DFT results

Formula & Space group & Case & Method & a-axis lattice constant [Å] & Lattice parameter c [Å] & Density [g/cm^3] & Average nearest-neighbor distance [Å] & d_min(Au–first shell) [Å] & Longest Au bond length in the first coordination shell [Å] \\
\hline
AuNiO2 & P-4m2, #115 & +2.4% [110] uniaxial strain & PBEsol & 2.932 & 11.03 & 10.08 & 1.983 & 2.144 & 2.149 \\